First-principles data

According to LAK on r2SCAN geometries, SiGe (F-43m) at 6.25% Mn occupancy of the Si site (1.5×10²¹ Mn atoms per cm³) (non-SOC calculation, ordered alloy host at its undoped r2SCAN lattice constants, periodic neutral impurity array) (remark: not checked against measurements; its carriers are neither clearly free nor bound) has a spin-down (minority) shift on doping of the lowest branch of the split conduction band edge of -0.001 eV, a spectral weight of the lowest level of the split conduction band edge (minority spin) of 78 %, a ΔE on doping, 2nd-lowest split CBM level (minority spin) of 0.498 eV and a minority-spin spectral weight of the second-lowest level of the split conduction band edge of 7 %. According to ωB97M-V//r2SCAN+rVV10, HBr adsorbed on fluorinated hexagonal La2O3(0001), with 15.0 F per nm² (coverage 0.83 per nm², reacted: split into Br (on La) and H (on F), 1 Br-H bond opened) (remark: not checked against measurements; one of several forms of this termination; the surface is metastable, as it has a lower form; other products may be lower) has a ΔE_ads, reactive, from the gas phase (exothermic < 0) of -0.50 eV. According to HSE06 hybrid DFT, a silicon–carbon defect pair (Si_Al–C_O) in alpha-aluminium oxide (charge +1, spin 1, about C1 symmetry, nucleus: O with 4 Al at 1.86 to 1.99 Å, 2.68 Å from the atom with the most spin) has a Np↑ − Np↓ in the atom's PAW sphere of 0.030 electrons. According to HSE06 ΔSCF, an N atom (bonded to 3 Si at 1.70 to 1.77 Å; 5.2 Å from the defect's centre; 4.0 Å into the amorphous Si3N4 from the interface at the metal face (0001) of Al0.25Ga0.75N) at an N vacancy (charge -1; 1.2 Å into the amorphous Si3N4 from the interface at the metal face (0001) of Al0.25Ga0.75N) in a stack of slab of Al0.25Ga0.75N with Si3N4-covered polar faces (remark: atoms' shifts narrowly missed their lab check; one small model of the interface) has an EB(N 1s, with defect) − EB(N 1s, same atom without defect) of -0.32 eV. At the PBE0-D3(BJ)/SMD//B3LYP-D4 level, the aqueous cleavage of the Sc-N bond of Sc(OH)2(H2O)-NHSc(OH)2(H2O) (a cluster model of ScN) by HF2⁻ (3 further explicit waters, etchant at 1 mol/L, a path on which the metal first binds the new group) (remark: this method missed its lab check; the metal has fewer neighbors than in many solids, so may react far more easily than its film; the metal may hold too few waters; ωB97M-V's barriers on metals are below measured ones; forms with a further bridge, which can be much lower, were left out) shows a log10 of the pseudo-first-order Eyring rate constant per bond in s⁻¹ at 25 °C and 1 mol/L etchant of 5.6. At the r2SCAN+rVV10//rev-vdW-DF2 level, AlH(CH3)2* → Al(CH3)2* + H* on a NiAl(110) slab (Al/Ni-terminated) with a preadsorbed Cp coverage of 2.4 nm⁻² (supercell area of 1.64 nm²) (remark: the same calculation in rev-vdW-DF2 missed its lab check on clean surfaces' barriers; the layer rearranges into a higher form than its reference, and a lower one may exist; the search may have missed a lower arrangement of the layer) shows an activation barrier relative to the adsorbed reactant of 0.11 eV and a reverse activation barrier from the separately adsorbed products of 0.31 eV. According to rev-vdW-DF2 on r2SCAN+rVV10 geometries, the reaction Ge-Se + HBr → Ge-Br + H-Se of one molecule with one Ge-Se bond in a-GeSe2 (at one 2.51 Å bond picked as typical, with the attacked Ge bonded to 3 Se and 1 Ge, and the leaving Se to 3 Ge at angles of 105° and 111° to the bond) (remark: not checked against measurements; a learned potential made the glass) has a pre-reactive complex energy relative to the separated reactants (free molecule and empty glass) of -0.54 eV. According to r2SCAN+rVV10, perovskite CaTiO3 with 2 Bi for Ca and 2 Sc for Ti in 8 formula units (one quasi-random cell, stress-free, space group P1) (remark: not checked against measurements) has an effective coordination number (ECoN) of Ca of 7.1, a max. Ca displacement from ideal site of 0.30 Å, a mean bond distance around Ti of 1.952 Å, a smallest nearest-neighbor distance around Ti of 1.874 Å, an effective coordination number (ECoN) of Ti of 5.7 and a max. Ti displacement from ideal site of 0.17 Å. At the B3LYP-D4/C-PCM with no outer waters level, the [Fe(C3H4N2)2(OH)(H2O)3]2+ cation in aqueous media (octahedral, sextet, ligand bound by 2 ring N, protonated at ring N ×2; ligand, in any protonation state: imidazole) shows a r(O–H) for the most positive H of 0.971 Å, a ZPE of 613.1 kJ mol⁻¹ and a coordination number of iron of 6. According to TASK on r2SCAN+rVV10 geometries, the short-circuited TiN(111)/wz-Al0.67Sc0.33N(0001)/TiN(111) heterostructure with each electrode terminated by its Ti plane (8 cation planes thick, ordered alloy with zigzag chains of the rarer cation, rock-salt TiN strained to fit the film, single domain, with Si in place of all the outermost cations at its top interface, polarized toward the top interface) (remark: not checked against measurements; the electrode is strained by up to 5.6%) has an Ez in the film (+z along the out-of-plane polarization) of 8.3 MV/cm. At the r2SCAN on HSE06 geometries level, a fluorine–calcium defect pair (F_O–Ca_Hf) in monoclinic hafnium dioxide (charge 0, spin 1/2, on the O site with 3 Hf at a mean 2.08 Å, about C1 symmetry, nucleus: Hf with 7 O at 2.02 to 2.34 Å, 2.04 Å from the atom with the most spin) (remark: this charge is never the stable one; the isotropic part lacks core polarization) shows a Hf-177 isotropic HFCC of -23.3 MHz and an axial part (A∥ − A_iso)/2 of the ¹⁷⁷Hf hyperfine tensor of -1.02 MHz. According to PBE0-D3(BJ)/SMD//B3LYP-D4, HF-induced splitting of Zr(OH)3-OZr(OH)3 (ZrO2 model cluster) at its Zr–O bond under aqueous conditions (1 further explicit water, [etchant] = 1 M, path with the metal binding the incoming group first) (remark: this method missed its lab check; no saddle was found, so a constrained structure stands in for it; includes the metal's uptake of water; the metal may hold too few waters; forms with a further bridge, which can be much lower, were left out) has a Gibbs free energy change from the isolated reactants to transition state 3 (zirconium–oxygen bond scission) at 25 °C of -13.9 kJ mol⁻¹. According to optB88-vdW//rev-vdW-DF2, the reaction Rh(acac)(CO)2* → Rh(CO)2* + acac* on Rh(100) (acac: acetylacetonate) (remark: the same calculation in rev-vdW-DF2 missed its lab check) has an activation barrier relative to the adsorbed reactant of 0.96 eV and an ETS − E(gas-phase reactant) of -3.04 eV. According to HSE06 hybrid DFT, F on N's site with added H near the interface of Al2O3 on GaN(0001) (0.4 Å into the GaN from interface 1, the Ga face, (0001), of GaN against Al2O3) (remark: one site in one model) has a total spin moment in charge state -1 of 0.00 Bohr magnetons. According to r2SCAN on HSE06 geometries, S on Si's site in diamond cubic Si (space group Fd-3m) (charge +1, spin 1/2, about Td symmetry, nucleus: Si with 4 Si at 2.36 to 2.37 Å, 5.87 Å from the atom with the most spin, mean of 12 alike) (remark: the isotropic part lacks core polarization) has an isotropic hyperfine constant a(²⁹Si) of -12.5 MHz and a silicon-29 dipolar hyperfine coupling constant (A∥ − A_iso)/2 of -0.43 MHz. At the r2SCAN + T-matrix and Boltzmann transport level, cadmium replacing carbon (Cd_C) in 4H-carborundum (space group P63mc, #186) (4H structure, hexagonal C lattice site, charge-neutral, spin moment 2 μB per defect, 1×10²⁰ defects per cm³, orientation-averaged) (remark: this method missed its lab check; leaves out scattering by the defect's spin or reorientation) shows a suppression of the phonon thermal conductivity at room temperature of 72 % and an additional thermal resistivity at room temperature of 6.1 m K/kW.